Computed values

Task: estimate the CHGNet 0.3.0 (machine-learned potential) result for L12 Pt3In.
Answer: bulk modulus 184 GPa

Task: estimate the PET-OMat-S (machine-learned potential) result for TaIrCo2 (space group No. 123).
Answer: bulk modulus 257 GPa